DFT results

When gaseous SeCl(SMe) (name: chloro(methanethiolato)selenium) is calculated with binary-encounter-Bethe (BEB) theory on Hartree-Fock orbitals with an ωB97M-V threshold (remark: not checked against measurements), the electron-impact total ionization cross section (TICS) at 70 eV is 13.5 Å², the electron-impact total ionization cross section (TICS) at 100 eV is 12.8 Å², the electron-impact total ionization cross section (TICS) at 200 eV is 9.68 Å², the electron-impact total ionization cross section (TICS) at 500 eV is 5.48 Å² and the electron-impact total ionization cross section (TICS) at 1000 eV is 3.27 Å².
When gaseous WOS2 (name: oxodisulfidotungsten) is calculated with binary-encounter-Bethe (BEB) theory on Hartree-Fock orbitals with an ωB97M-V threshold (remark: not checked against measurements; Hartree-Fock's electronic state may differ from DFT's), the electron-impact total ionization cross section (TICS) at 70 eV is 12.7 Å², the electron-impact total ionization cross section (TICS) at 100 eV is 12.2 Å², the electron-impact total ionization cross section (TICS) at 200 eV is 9.48 Å², the electron-impact total ionization cross section (TICS) at 500 eV is 5.51 Å² and the electron-impact total ionization cross section (TICS) at 1000 eV is 3.33 Å².
When gaseous Te(NH2)2 (name: diamidotellurium) is calculated with binary-encounter-Bethe (BEB) theory on Hartree-Fock orbitals with an ωB97M-V threshold (remark: not checked against measurements), the electron-impact total ionization cross section (TICS) at 70 eV is 10.1 Å², the electron-impact total ionization cross section (TICS) at 100 eV is 9.55 Å², the electron-impact total ionization cross section (TICS) at 200 eV is 7.35 Å², the electron-impact total ionization cross section (TICS) at 500 eV is 4.22 Å² and the electron-impact total ionization cross section (TICS) at 1000 eV is 2.54 Å².
When gaseous MoMeCl4 (name: tetrachloro(methyl)molybdenum) is calculated with binary-encounter-Bethe (BEB) theory on Hartree-Fock orbitals with an ωB97M-V threshold (remark: not checked against measurements; Hartree-Fock's electronic state may differ from DFT's), the electron-impact total ionization cross section (TICS) at 70 eV is 18.7 Å², the electron-impact total ionization cross section (TICS) at 100 eV is 18.1 Å², the electron-impact total ionization cross section (TICS) at 200 eV is 14.3 Å², the electron-impact total ionization cross section (TICS) at 500 eV is 8.34 Å² and the electron-impact total ionization cross section (TICS) at 1000 eV is 5.03 Å².
We ran binary-encounter-Bethe (BEB) theory on Hartree-Fock orbitals with an ωB97M-V threshold on gaseous PtMe (name: methylplatinum) (remark: not checked against measurements; its ionization threshold is unsure; Hartree-Fock's electronic state may differ from DFT's) and found that its electron-impact total ionization cross section (TICS) at 70 eV is 10.0 Å², its electron-impact total ionization cross section (TICS) at 100 eV is 9.73 Å², its electron-impact total ionization cross section (TICS) at 200 eV is 7.77 Å², its electron-impact total ionization cross section (TICS) at 500 eV is 4.62 Å² and its electron-impact total ionization cross section (TICS) at 1000 eV is 2.81 Å².
We ran binary-encounter-Bethe (BEB) theory on Hartree-Fock orbitals with an ωB97M-V threshold on gaseous Ru(C2H4)(CO)2 (name: dicarbonyl(ethylene)ruthenium) (remark: not checked against measurements; Hartree-Fock's electronic state may differ from DFT's) and found that its electron-impact total ionization cross section (TICS) at 70 eV is 15.8 Å², its electron-impact total ionization cross section (TICS) at 100 eV is 15.8 Å², its electron-impact total ionization cross section (TICS) at 200 eV is 13.0 Å², its electron-impact total ionization cross section (TICS) at 500 eV is 7.93 Å² and its electron-impact total ionization cross section (TICS) at 1000 eV is 4.88 Å².
When gaseous WF3Cl2 (name: dichlorotrifluorotungsten) is calculated with binary-encounter-Bethe (BEB) theory on Hartree-Fock orbitals with an ωB97M-V threshold (remark: not checked against measurements; Hartree-Fock's electronic state may differ from DFT's), the electron-impact total ionization cross section (TICS) at 70 eV is 11.4 Å², the electron-impact total ionization cross section (TICS) at 100 eV is 11.7 Å², the electron-impact total ionization cross section (TICS) at 200 eV is 10.0 Å², the electron-impact total ionization cross section (TICS) at 500 eV is 6.30 Å² and the electron-impact total ionization cross section (TICS) at 1000 eV is 3.93 Å².
When gaseous SeH(SiH3) (name: hydrido(silyl)selenium) is calculated with binary-encounter-Bethe (BEB) theory on Hartree-Fock orbitals with an ωB97M-V threshold (remark: not checked against measurements), the electron-impact total ionization cross section (TICS) at 70 eV is 8.91 Å², the electron-impact total ionization cross section (TICS) at 100 eV is 8.22 Å², the electron-impact total ionization cross section (TICS) at 200 eV is 6.02 Å², the electron-impact total ionization cross section (TICS) at 500 eV is 3.32 Å² and the electron-impact total ionization cross section (TICS) at 1000 eV is 1.96 Å².
We ran binary-encounter-Bethe (BEB) theory on Hartree-Fock orbitals with an ωB97M-V threshold on gaseous Ga(SiH3)3 (name: tris(silyl)gallium) (remark: not checked against measurements) and found that its electron-impact total ionization cross section (TICS) at 70 eV is 16.7 Å², its electron-impact total ionization cross section (TICS) at 100 eV is 15.4 Å², its electron-impact total ionization cross section (TICS) at 200 eV is 11.5 Å², its electron-impact total ionization cross section (TICS) at 500 eV is 6.56 Å² and its electron-impact total ionization cross section (TICS) at 1000 eV is 3.97 Å².
We ran binary-encounter-Bethe (BEB) theory on Hartree-Fock orbitals with an ωB97M-V threshold on gaseous Ta(NtBu)F2 (name: (tert-butylimido)difluorotantalum) (remark: not checked against measurements; Hartree-Fock's electronic state may differ from DFT's) and found that its electron-impact total ionization cross section (TICS) at 70 eV is 17.7 Å², its electron-impact total ionization cross section (TICS) at 100 eV is 17.7 Å², its electron-impact total ionization cross section (TICS) at 200 eV is 14.7 Å², its electron-impact total ionization cross section (TICS) at 500 eV is 8.92 Å² and its electron-impact total ionization cross section (TICS) at 1000 eV is 5.49 Å².
When gaseous BCl2(NEt2) (name: dichloro(diethylamino)borane) is calculated with binary-encounter-Bethe (BEB) theory on Hartree-Fock orbitals with an ωB97M-V threshold (remark: not checked against measurements), the electron-impact total ionization cross section (TICS) at 70 eV is 19.8 Å², the electron-impact total ionization cross section (TICS) at 100 eV is 19.4 Å², the electron-impact total ionization cross section (TICS) at 200 eV is 15.4 Å², the electron-impact total ionization cross section (TICS) at 500 eV is 8.98 Å² and the electron-impact total ionization cross section (TICS) at 1000 eV is 5.43 Å².
When gaseous SO(OH) (name: hydroxooxosulfur) is calculated with binary-encounter-Bethe (BEB) theory on Hartree-Fock orbitals with an ωB97M-V threshold (remark: not checked against measurements), the electron-impact total ionization cross section (TICS) at 70 eV is 5.66 Å², the electron-impact total ionization cross section (TICS) at 100 eV is 5.78 Å², the electron-impact total ionization cross section (TICS) at 200 eV is 4.90 Å², the electron-impact total ionization cross section (TICS) at 500 eV is 3.03 Å² and the electron-impact total ionization cross section (TICS) at 1000 eV is 1.87 Å².
When gaseous IrCl(CO) (name: carbonylchloroiridium) is calculated with binary-encounter-Bethe (BEB) theory on Hartree-Fock orbitals with an ωB97M-V threshold (remark: not checked against measurements; Hartree-Fock's electronic state may differ from DFT's), the electron-impact total ionization cross section (TICS) at 70 eV is 11.1 Å², the electron-impact total ionization cross section (TICS) at 100 eV is 11.0 Å², the electron-impact total ionization cross section (TICS) at 200 eV is 8.93 Å², the electron-impact total ionization cross section (TICS) at 500 eV is 5.37 Å² and the electron-impact total ionization cross section (TICS) at 1000 eV is 3.29 Å².
We ran binary-encounter-Bethe (BEB) theory on Hartree-Fock orbitals with an ωB97M-V threshold on gaseous GeH3(NHMe) (name: (methylamino)germane) (remark: not checked against measurements) and found that its electron-impact total ionization cross section (TICS) at 70 eV is 9.72 Å², its electron-impact total ionization cross section (TICS) at 100 eV is 9.32 Å², its electron-impact total ionization cross section (TICS) at 200 eV is 7.22 Å², its electron-impact total ionization cross section (TICS) at 500 eV is 4.15 Å² and its electron-impact total ionization cross section (TICS) at 1000 eV is 2.49 Å².
We ran binary-encounter-Bethe (BEB) theory on Hartree-Fock orbitals with an ωB97M-V threshold on gaseous ReI3 (name: rhenium triiodide) (remark: not checked against measurements; Hartree-Fock's electronic state may differ from DFT's) and found that its electron-impact total ionization cross section (TICS) at 70 eV is 19.4 Å², its electron-impact total ionization cross section (TICS) at 100 eV is 17.9 Å², its electron-impact total ionization cross section (TICS) at 200 eV is 13.2 Å², its electron-impact total ionization cross section (TICS) at 500 eV is 7.38 Å² and its electron-impact total ionization cross section (TICS) at 1000 eV is 4.38 Å².
We ran binary-encounter-Bethe (BEB) theory on Hartree-Fock orbitals with an ωB97M-V threshold on gaseous Co(OH)2 (name: dihydroxocobalt) (remark: not checked against measurements; Hartree-Fock's electronic state may differ from DFT's) and found that its electron-impact total ionization cross section (TICS) at 70 eV is 6.38 Å², its electron-impact total ionization cross section (TICS) at 100 eV is 6.65 Å², its electron-impact total ionization cross section (TICS) at 200 eV is 5.98 Å², its electron-impact total ionization cross section (TICS) at 500 eV is 3.97 Å² and its electron-impact total ionization cross section (TICS) at 1000 eV is 2.55 Å².